Relaxed structures from a DFT study of Si on B's site next to a vacancy of N in BN (F-43m)

They can include metastable forms and reference structures, such as a clean host or a free molecule. Learned potentials proposed many of the starting structures, and made any amorphous part.

A periodic cell (B127N127Si, charge +2), relaxed in r2SCAN:
255
Lattice="-7.2192 7.2192 7.2192 7.2192 -7.2192 7.2192 7.2192 7.2192 -7.2192" pbc="T T T"
B 7.092 5.302 -5.302
N 4.505 4.506 -4.505
N 8.112 4.531 -4.531
N 6.316 6.314 -4.512
N 4.5 8.119 -4.5
B 7.199 3.59 -3.589
B 5.387 5.393 -3.581
N 4.51 2.703 -2.703
N 8.117 2.71 -2.71
N 2.704 4.511 -2.705
N 6.311 4.508 -2.703
N 4.509 6.313 -2.704
N 2.706 8.118 -2.706
B 3.614 1.805 -1.805
B 7.215 1.801 -1.801
B 10.824 1.81 -1.81
B 5.409 3.603 -1.794
B 9.02 3.613 -1.805
B 3.604 5.411 -1.798
B 7.216 5.412 -1.795
B 1.803 7.216 -1.804
B 5.415 7.215 -1.801
B 3.616 9.013 -1.81
N 0.971 0.932 -0.932
N 4.508 0.898 -0.898
N 8.12 0.904 -0.903
N 11.735 0.901 -0.9
N 2.718 2.718 -0.9
N 6.314 2.705 -0.899
N 9.924 2.71 -0.907
N 4.513 4.513 -0.898
N 8.12 4.512 -0.903
N 2.706 6.316 -0.901
N 6.317 6.316 -0.902
N 0.903 8.121 -0.902
N 4.514 8.119 -0.905
N 2.711 9.922 -0.907
N 0.905 11.731 -0.903
B 3.628 -0.003 0.004
B 7.221 0 0
B 10.82 0.002 -0.002
B 1.831 1.845 -0.004
B 5.418 1.804 0.004
B 9.022 1.806 -0.002
B 3.615 3.62 0.004
B 7.219 3.609 0.003
B 1.803 5.417 0.001
B 5.415 5.416 0.004
B 0 7.217 0
B 3.61 7.217 0
B 1.806 9.014 -0.002
B 0.003 10.81 0.004
Si 0.15 -0.15 0.15
N 4.513 -0.901 0.901
N 8.121 -0.902 0.902
N 11.726 -0.905 0.905
N 2.707 0.903 0.905
N 6.317 0.902 0.903
N 9.925 0.903 0.901
N 0.905 2.711 0.905
N 4.515 2.71 0.906
N 8.122 2.707 0.901
N 2.708 4.515 0.905
N 6.318 4.513 0.904
N 0.902 6.317 0.902
N 4.512 6.318 0.903
N -0.902 8.121 0.903
N 2.706 8.122 0.901
N 0.901 9.926 0.901
N -0.904 11.731 0.905
N -0.933 0.932 0.972
B 3.617 -1.795 1.795
B 7.22 -1.804 1.804
B 10.815 -1.809 1.809
B 5.424 0.002 1.807
B 9.021 -0.001 1.804
B 12.593 0.004 1.833
B -0.005 1.845 1.832
B 3.637 1.832 1.826
B 7.222 1.804 1.804
B 10.822 1.806 1.802
B 1.809 3.623 1.809
B 5.421 3.615 1.808
B 9.025 3.609 1.8
B 0.001 5.417 1.804
B 3.61 5.419 1.806
B 7.22 5.416 1.803
B -1.804 7.216 1.804
B 1.804 7.218 1.804
B 5.412 7.222 1.803
B -0.003 9.014 1.807
B 3.606 9.024 1.801
B 1.794 10.821 1.795
B 1.917 0.127 1.918
N 4.502 -2.699 2.699
N 8.119 -2.707 2.707
N 2.688 -0.893 2.688
N 6.316 -0.901 2.707
N 9.923 -0.905 2.709
N 0.905 0.903 2.708
N 4.516 0.907 2.712
N 8.122 0.901 2.707
N -0.9 2.718 2.719
N 2.713 2.713 2.714
N 6.32 2.706 2.706
N 9.927 2.705 2.704
N -2.705 4.511 2.704
N 0.905 4.515 2.709
N 4.514 4.515 2.709
N 8.124 4.511 2.705
N -0.902 6.316 2.707
N 2.707 6.319 2.707
N 6.316 6.319 2.707
N -2.706 8.118 2.706
N 0.9 8.122 2.707
N 4.509 8.126 2.706
N -0.908 9.922 2.712
N 2.699 9.937 2.699
B 3.603 -3.604 3.604
B 7.215 -3.605 3.605
B 10.817 -3.617 3.617
B 1.794 -1.795 3.617
B 5.414 -1.801 3.607
B 9.019 -1.806 3.611
B 0.003 -0.004 3.629
B 3.629 0.02 3.63
B 7.221 0 3.611
B 10.818 -0.004 3.616
B -1.805 1.805 3.615
B 1.826 1.832 3.638
B 5.425 1.81 3.616
B 9.027 1.798 3.604
B 0.003 3.62 3.616
B 3.617 3.621 3.617
B 7.223 3.604 3.599
B -1.798 5.411 3.604
B 1.805 5.419 3.611
B 5.413 5.417 3.603
B 0 7.217 3.61
B 3.605 7.223 3.606
B -1.811 9.013 3.616
B 1.801 9.024 3.607
N 4.507 -4.507 4.508
N 8.12 -4.51 4.51
N 2.699 -2.699 4.502
N 6.312 -2.706 4.51
N 0.901 -0.901 4.513
N 4.509 -0.898 4.509
N 8.12 -0.903 4.513
N -0.899 0.898 4.509
N 2.711 0.907 4.517
N 6.319 0.905 4.515
N -2.704 2.703 4.51
N 0.906 2.71 4.515
N 4.515 2.709 4.516
N 8.125 2.704 4.51
N -4.506 4.506 4.506
N -0.899 4.513 4.513
N 2.708 4.515 4.514
N 6.319 4.501 4.501
N -2.705 6.313 4.51
N 0.903 6.318 4.512
N 4.51 6.318 4.51
N -4.501 8.119 4.501
N -0.905 8.119 4.515
N 2.705 8.126 4.51
B 7.213 -5.401 5.401
B 5.409 -3.605 5.409
B 9.021 -3.603 5.414
B 3.606 -1.801 5.414
B 7.216 -1.803 5.413
B 1.806 0.002 5.425
B 5.418 0.004 5.418
B 0.004 1.804 5.419
B 3.616 1.81 5.425
B 7.223 1.801 5.416
B -1.795 3.603 5.409
B 1.808 3.615 5.421
B 5.414 3.605 5.414
B 9.045 3.582 5.387
B -3.582 5.393 5.387
B 0.003 5.416 5.415
B 3.602 5.417 5.414
B 7.214 5.387 5.374
B -1.801 7.215 5.416
B 1.802 7.222 5.413
B 5.4 7.225 5.401
N 6.318 -4.516 6.319
N 4.509 -2.706 6.313
N 8.119 -2.707 6.317
N 2.706 -0.901 6.316
N 6.315 -0.901 6.316
N 0.903 0.902 6.318
N 4.514 0.905 6.32
N -0.9 2.705 6.315
N 2.706 2.706 6.321
N 6.321 2.711 6.321
N -2.703 4.508 6.312
N 0.903 4.513 6.318
N 4.5 4.5 6.32
N 6.287 6.248 6.287
N -4.512 6.314 6.316
N -0.902 6.316 6.318
N 2.706 6.319 6.317
B -5.302 5.302 7.093
B 5.4 -5.401 7.214
B 3.605 -3.605 7.215
B 7.217 -3.601 7.218
B 1.804 -1.804 7.22
B 5.413 -1.803 7.217
B 0 0 7.221
B 3.61 0 7.222
B -1.801 1.801 7.216
B 1.803 1.804 7.223
B 5.415 1.801 7.224
B -3.59 3.59 7.199
B 0.002 3.609 7.219
B 3.599 3.603 7.223
B -1.795 5.412 7.217
B 1.802 5.416 7.22
B 5.373 5.387 7.215
N 4.51 -4.51 8.12
N 2.707 -2.707 8.119
N 6.316 -2.707 8.12
N 0.902 -0.902 8.121
N 4.512 -0.903 8.12
N -0.904 0.904 8.121
N 2.706 0.901 8.123
N -2.711 2.71 8.118
N 0.901 2.707 8.122
N 4.509 2.704 8.126
N -4.532 4.531 8.113
N -0.903 4.512 8.12
N 2.704 4.511 8.124
B 5.413 -3.603 9.022
B 3.61 -1.806 9.019
B 1.803 -0.001 9.022
B -0.003 1.806 9.022
B 3.604 1.798 9.027
B -1.806 3.613 9.02
B 1.8 3.609 9.025
B 5.387 3.582 9.046
N 2.708 -0.905 9.924
N 0.9 0.903 9.926
N -0.907 2.71 9.925
N 2.704 2.705 9.928
B 3.617 -3.617 10.818
B 1.809 -1.809 10.816
B -0.002 0.002 10.82
B 3.615 -0.004 10.818
B -1.811 1.81 10.824
B 1.802 1.806 10.822
N 0.905 -0.905 11.727
N -0.901 0.9 11.735
B 1.832 0.004 12.593

A periodic cell (B127N127Si, charge +2), relaxed in HSE06:
255
Lattice="-7.1926 7.1926 7.1926 7.1926 -7.1926 7.1926 7.1926 7.1926 -7.1926" pbc="T T T"
B 5.403 7.201 -5.403
N 4.502 4.504 -4.488
N 6.3 6.311 -4.478
N 4.513 8.099 -4.478
B 3.598 3.596 -3.593
B 5.403 5.386 -3.587
B 9.016 5.367 -3.616
B 3.587 7.201 -3.587
N 4.495 2.698 -2.696
N 8.091 2.696 -2.698
N 2.699 4.498 -2.694
N 6.294 4.494 -2.696
N 4.513 6.311 -2.69
N 2.696 8.093 -2.696
B 1.794 3.593 -1.795
B 5.392 3.586 -1.796
B 8.989 3.592 -1.802
B 3.577 5.375 -1.78
B 7.189 5.375 -1.801
B 3.577 8.987 -1.801
B 5.28 7.078 -1.672
N 8.092 0.9 -0.898
N 11.688 0.9 -0.898
N 2.695 2.695 -0.897
N 6.292 2.696 -0.9
N 9.887 2.699 -0.901
N 0.896 4.493 -0.897
N 4.491 4.491 -0.895
N 8.088 4.498 -0.902
N 2.693 6.29 -0.895
N 6.291 6.293 -0.899
N 4.495 8.09 -0.899
N 2.7 9.886 -0.902
N 0.901 11.686 -0.901
B 7.194 0.002 0.002
B 10.791 0.003 0
B 1.797 1.794 -0.004
B 5.396 1.795 -0.001
B 8.987 1.801 -0.003
B 3.59 3.586 0.005
B 7.188 3.592 -0.001
B 10.783 3.601 -0.009
B 1.788 5.389 0.005
B 5.374 5.367 0.026
B 8.991 5.389 0.001
B 3.569 7.173 0.026
B 7.196 7.165 0.041
B 1.793 8.987 -0.001
B 5.367 8.995 0.04
B 0.003 10.785 -0.003
B 3.591 10.79 0.001
B 1.802 12.581 -0.01
N 8.095 -0.898 0.902
N 11.695 -0.892 0.908
N -0.898 0.9 0.898
N 2.699 0.896 0.896
N 6.294 0.898 0.899
N 9.892 0.902 0.902
N 0.895 2.693 0.902
N 4.496 2.694 0.898
N 8.089 2.699 0.897
N 2.694 4.492 0.9
N 6.29 4.492 0.902
N 9.886 4.496 0.896
N 0.895 6.295 0.898
N 4.489 6.288 0.905
N 8.089 6.281 0.911
N -0.9 8.093 0.899
N 2.694 8.088 0.902
N 6.291 8.089 0.903
N 0.901 9.887 0.897
N 4.483 9.888 0.911
N -0.896 11.69 0.902
N 2.698 11.685 0.896
B 7.196 -1.794 1.803
B 10.793 -1.793 1.803
B 1.824 -0.02 1.772
B 5.399 -0.001 1.798
B 8.99 0.003 1.801
B -0.004 1.795 1.78
B 3.607 1.794 1.792
B 7.19 1.798 1.798
B 10.769 1.816 1.779
B 1.798 3.597 1.793
B 5.391 3.59 1.803
B 8.981 3.601 1.793
B -0.004 5.405 1.792
B 3.589 5.387 1.809
B 7.189 5.388 1.809
B 1.791 7.19 1.803
B 5.39 7.188 1.811
B -0.001 8.988 1.798
B 3.589 8.987 1.809
B -1.795 10.789 1.801
B 1.802 10.779 1.793
B 0.018 12.568 1.779
N 8.095 -2.695 2.699
N 2.702 -0.905 2.692
N 6.295 -0.899 2.698
N 9.899 -0.892 2.705
N 0.899 0.897 2.698
N 4.498 0.897 2.696
N 8.092 0.9 2.698
N -0.901 2.697 2.697
N 2.708 2.695 2.685
N 6.292 2.696 2.698
N 9.885 2.701 2.694
N 0.897 4.507 2.685
N 4.494 4.493 2.7
N 8.088 4.493 2.699
N -0.902 6.296 2.696
N 2.695 6.293 2.7
N 6.291 6.292 2.7
N -2.697 8.094 2.698
N 0.897 8.091 2.698
N 4.493 8.089 2.7
N -0.898 9.89 2.698
N 2.695 9.886 2.699
N 0.903 11.684 2.694
B 0.125 -0.114 3.482
B -1.913 1.923 3.483
B 7.194 -3.595 3.598
B 5.399 -1.799 3.596
B 8.99 -1.796 3.6
B 3.609 -0.004 3.592
B 7.191 0.001 3.597
B 1.838 1.802 3.569
B 5.396 1.797 3.598
B 8.98 1.8 3.595
B 0.004 3.636 3.569
B 3.603 3.597 3.599
B 7.189 3.595 3.598
B -1.803 5.407 3.592
B 1.799 5.401 3.599
B 5.393 5.393 3.601
B 8.984 5.399 3.594
B -0.001 7.195 3.598
B 3.595 7.192 3.601
B -1.798 8.989 3.597
B 1.797 8.987 3.598
B 0.002 10.779 3.595
B 3.601 10.782 3.594
N 0.93 2.729 4.426
N 8.092 -4.495 4.496
N 2.699 -2.7 4.493
N 6.294 -2.698 4.495
N 0.899 -0.899 4.494
N 4.498 -0.901 4.493
N 8.092 -0.899 4.497
N 2.701 0.897 4.493
N 6.293 0.899 4.496
N -2.698 2.697 4.494
N 4.495 2.697 4.497
N 8.091 2.696 4.495
N -0.902 4.499 4.493
N 2.699 4.498 4.497
N 6.292 4.495 4.497
N -2.699 6.296 4.493
N 0.899 6.294 4.497
N 4.495 6.294 4.498
N -4.496 8.093 4.495
N -0.899 8.092 4.496
N 2.696 8.091 4.497
Si -0.149 1.65 5.246
B 5.395 -3.598 5.391
B 3.607 -1.805 5.391
B 7.19 -1.799 5.395
B 1.838 -0.027 5.399
B 5.396 0.001 5.394
B 8.98 -0.002 5.397
B 3.604 1.8 5.397
B 7.19 1.798 5.395
B -1.826 3.636 5.399
B 1.811 3.61 5.4
B 5.396 3.598 5.397
B 8.986 3.595 5.391
B -3.603 5.405 5.391
B 0.001 5.403 5.397
B 3.6 5.398 5.398
B 7.192 5.394 5.392
B -1.798 7.195 5.394
B 1.799 7.194 5.397
B 5.395 7.193 5.394
B -3.598 8.988 5.395
B -0.001 8.988 5.395
B 3.595 8.991 5.392
N 8.09 -6.294 6.293
N 6.292 -4.496 6.293
N 4.496 -2.699 6.29
N 2.708 -0.911 6.292
N 6.292 -0.899 6.293
N 0.93 0.829 6.325
N 4.495 0.9 6.294
N 8.09 0.898 6.293
N -0.969 2.729 6.326
N 2.693 2.695 6.292
N 6.294 2.698 6.295
N -2.71 4.507 6.292
N 0.896 4.491 6.292
N 4.496 4.497 6.298
N -4.498 6.295 6.29
N -0.898 6.294 6.294
N 2.699 6.295 6.298
N 6.294 6.294 6.294
N -2.697 8.091 6.293
B 5.392 -5.392 7.183
B 7.188 -3.597 7.189
B 5.391 -1.793 7.187
B 3.603 0.002 7.194
B 7.189 0.001 7.192
B 1.811 1.803 7.207
B 5.396 1.8 7.194
B 0.004 3.61 7.207
B 3.6 3.601 7.197
B -1.797 5.401 7.194
B 1.802 5.399 7.197
B 5.397 5.397 7.193
B -3.592 7.19 7.187
N 4.491 -4.491 8.088
N 6.29 -2.695 8.089
N 4.494 -0.897 8.09
N 2.699 0.9 8.094
N 0.896 2.695 8.088
N 4.496 2.701 8.094
N -0.899 4.498 8.094
N 2.701 4.499 8.096
N -6.29 6.29 8.088
N -2.695 6.293 8.09
B 5.374 -3.57 8.964
B 3.589 -1.788 8.984
B 1.799 0.002 8.998
B 5.393 0.004 8.99
B 0.001 1.8 9
B 3.6 1.802 8.995
B -1.797 3.597 8.998
B 1.802 3.601 8.995
B -3.587 5.387 8.984
N 4.489 -2.692 9.885
N 2.695 -0.897 9.889
N 0.899 0.9 9.891
N -0.898 2.697 9.891
N 2.699 2.701 9.891
N -2.695 4.493 9.889
B 3.569 -3.57 10.769
B -0.001 0.001 10.791
B 3.595 0.004 10.788
B -1.798 1.797 10.791
B 1.799 1.8 10.791
N 2.694 -2.695 11.685
N 0.897 -0.899 11.687
N -0.899 0.899 11.689
N -2.697 2.696 11.687
B 1.797 0.001 12.584
B -0.001 1.798 12.585
B 0.002 -0.002 14.376

A periodic cell (B127N127Si, charge +1, net moment 1 μB), relaxed in r2SCAN:
255
Lattice="-7.2192 7.2192 7.2192 7.2192 -7.2192 7.2192 7.2192 7.2192 -7.2192" pbc="T T T"
B 5.421 7.237 -5.416
N 4.519 4.52 -4.505
N 6.324 6.33 -4.499
N 4.549 8.139 -4.49
B 7.34 7.095 -3.734
B 3.611 3.611 -3.607
B 5.421 5.413 -3.592
B 9.044 5.388 -3.627
B 3.632 7.235 -3.594
N 4.511 2.706 -2.706
N 8.119 2.705 -2.706
N 2.715 4.518 -2.705
N 6.318 4.508 -2.702
N 9.925 4.51 -2.709
N 4.548 6.338 -2.689
N 8.113 6.315 -2.709
N 2.716 8.124 -2.704
B 7.218 1.801 -1.802
B 1.806 3.611 -1.805
B 5.411 3.601 -1.799
B 9.022 3.604 -1.804
B 3.613 5.412 -1.792
B 7.21 5.391 -1.791
B 1.806 7.219 -1.804
B 3.606 9.024 -1.804
B 5.408 7.16 -1.688
N 4.511 0.901 -0.902
N 8.123 0.902 -0.899
N 11.73 0.903 -0.903
N 2.706 2.706 -0.902
N 6.316 2.704 -0.899
N 9.925 2.707 -0.904
N 0.903 4.514 -0.905
N 4.511 4.504 -0.895
N 8.122 4.508 -0.901
N 2.709 6.315 -0.899
N 6.317 6.273 -0.858
N 0.905 8.122 -0.904
N 4.503 8.12 -0.88
N 2.71 9.926 -0.902
N 0.903 11.73 -0.904
B 7.221 -0.001 0.003
B 10.83 0.002 0.002
B 1.803 1.805 -0.006
B 5.415 1.801 0.002
B 9.025 1.805 0.002
B 3.606 3.603 0.003
B 7.217 3.601 0.007
B 1.802 5.414 0
B 5.407 5.383 0.03
B 9.025 5.407 0.005
B 3.595 7.207 0.019
B 7.224 7.183 0.034
B 1.804 9.021 0
B 5.377 9.028 0.038
B 3.603 10.832 0.003
B 1.807 12.629 -0.009
N 4.512 -0.902 0.903
N 8.126 -0.903 0.905
N 11.738 -0.895 0.911
N 2.706 0.9 0.9
N 6.318 0.9 0.905
N 9.934 0.905 0.909
N 0.902 2.708 0.898
N 4.512 2.702 0.904
N 8.122 2.705 0.905
N 2.706 4.511 0.902
N 6.315 4.496 0.918
N 9.925 4.512 0.901
N 0.902 6.322 0.898
N 4.507 6.308 0.913
N 8.123 6.302 0.92
N 2.702 8.12 0.909
N 6.312 8.117 0.909
N 0.903 9.925 0.901
N 4.496 9.928 0.921
N -0.901 11.732 0.904
N 2.705 11.73 0.902
N 0.904 13.533 0.898
B 7.222 -1.804 1.806
B 10.834 -1.799 1.811
B 1.825 -0.018 1.779
B 5.417 -0.001 1.806
B 9.031 0.002 1.81
B -0.009 1.818 1.782
B 3.616 1.803 1.802
B 7.22 1.802 1.808
B 10.832 1.817 1.803
B 1.806 3.614 1.798
B 5.413 3.6 1.815
B 9.021 3.61 1.804
B -0.001 5.428 1.794
B 3.606 5.41 1.813
B 7.218 5.404 1.819
B 1.8 7.219 1.809
B 5.41 7.214 1.815
B -0.001 9.022 1.805
B 3.601 9.022 1.817
B -1.805 10.829 1.808
B 1.807 10.82 1.801
B 0.014 12.613 1.785
N 4.512 -2.707 2.708
N 8.126 -2.705 2.707
N 2.708 -0.907 2.703
N 6.319 -0.903 2.707
N 9.944 -0.893 2.717
N 0.894 0.9 2.705
N 4.512 0.9 2.708
N 8.126 0.902 2.709
N 2.713 2.704 2.696
N 6.317 2.702 2.713
N 9.928 2.71 2.706
N -0.902 2.751 2.664
N 0.904 4.529 2.693
N 4.51 4.508 2.712
N 8.121 4.507 2.713
N -0.905 6.322 2.704
N 2.706 6.317 2.711
N 6.315 6.313 2.712
N 0.9 8.121 2.709
N 4.509 8.12 2.712
N -0.903 9.926 2.708
N 2.703 9.924 2.712
N 0.904 11.726 2.704
B 7.221 -3.607 3.609
B 5.417 -1.804 3.609
B 9.031 -1.8 3.612
B 3.616 -0.001 3.609
B 7.222 0 3.61
B 1.828 1.813 3.591
B 5.416 1.803 3.613
B 9.025 1.805 3.61
B -1.811 1.921 3.551
B 0.005 3.644 3.574
B 3.61 3.609 3.612
B 7.219 3.606 3.614
B -1.809 5.424 3.604
B 1.805 5.42 3.609
B 5.412 5.412 3.614
B -0.002 7.221 3.61
B 3.608 7.218 3.614
B 7.217 7.22 3.611
B -1.807 9.023 3.61
B 1.802 9.021 3.613
B -0.002 10.82 3.612
B 3.612 10.824 3.608
N 0.909 2.717 4.445
N 4.511 -4.512 4.511
N 8.123 -4.509 4.512
N 6.318 -2.705 4.51
N 4.512 -0.902 4.51
N 8.126 -0.901 4.512
N 2.706 0.899 4.509
N 6.318 0.902 4.512
N -2.716 2.73 4.51
N 4.51 2.706 4.514
N 8.124 2.705 4.513
N -0.907 4.518 4.508
N 2.702 4.509 4.512
N 6.316 4.51 4.515
N -2.71 6.321 4.511
N 0.901 6.317 4.513
N 4.51 6.315 4.515
N -0.904 8.122 4.513
N 2.705 8.121 4.514
Si -0.28 1.588 5.198
B 7.218 -5.412 5.411
B 5.415 -3.608 5.411
B 3.616 -1.808 5.413
B 7.22 -1.802 5.412
B 1.828 -0.019 5.423
B 5.416 0.003 5.413
B 3.61 1.805 5.415
B 7.22 1.804 5.414
B -1.842 3.647 5.419
B 1.796 3.603 5.41
B 5.414 3.609 5.417
B 9.023 3.609 5.412
B -3.618 5.426 5.412
B -0.003 5.417 5.413
B 3.607 5.413 5.417
B 7.218 5.414 5.413
B -1.805 7.22 5.414
B 1.804 7.219 5.417
B 5.412 7.219 5.413
B -3.611 9.023 5.414
B 3.608 9.023 5.413
N 8.119 -6.316 6.315
N 6.316 -4.51 6.314
N 4.512 -2.706 6.312
N 2.713 -0.914 6.314
N 6.317 -0.897 6.312
N 0.909 0.835 6.327
N 4.51 0.904 6.316
N -0.989 2.73 6.34
N 2.694 2.7 6.311
N 6.317 2.707 6.317
N -2.724 4.53 6.319
N 0.893 4.502 6.311
N 4.51 4.512 6.32
N -4.517 6.321 6.315
N -0.903 6.317 6.318
N 2.707 6.315 6.32
N 6.316 6.317 6.317
B 5.411 -5.409 7.211
B 3.606 -3.607 7.213
B 7.217 -3.603 7.211
B 5.413 -1.795 7.21
B 3.61 0.002 7.219
B 7.219 0.004 7.216
B 1.796 1.8 7.213
B 5.414 1.807 7.219
B -0.007 3.608 7.218
B 3.606 3.61 7.22
B 7.221 3.606 7.216
B -1.806 5.42 7.221
B 1.804 5.412 7.221
B 5.414 5.417 7.22
B -3.607 7.218 7.215
N 6.318 -6.312 8.118
N 4.511 -4.505 8.114
N 6.315 -2.692 8.106
N 4.51 -0.898 8.118
N 2.702 0.902 8.119
N 6.316 0.905 8.12
N 0.893 2.701 8.112
N 4.51 2.71 8.122
N -0.905 4.511 8.121
N 2.708 4.513 8.123
B 5.407 -3.58 8.993
B 3.606 -1.797 9.02
B 1.805 -0.001 9.03
B 5.412 0.004 9.022
B -0.003 1.803 9.027
B 3.607 1.807 9.023
B -1.806 3.611 9.03
B 1.804 3.611 9.022
B -3.603 5.41 9.02
N 4.507 -2.697 9.918
N 2.706 -0.9 9.927
N 0.901 0.903 9.927
N 4.51 0.905 9.925
N -0.902 2.708 9.927
N 2.707 2.71 9.925
B 3.595 -3.591 10.817
B 1.8 -1.801 10.829
B 3.608 0.004 10.828
B -1.805 1.804 10.83
B 1.804 1.807 10.829
N 2.703 -2.701 11.73
N 0.9 -0.901 11.732
N -0.904 0.903 11.732
N 2.705 0.904 11.731
B 1.802 0.003 12.631
B -0.002 0.002 14.43
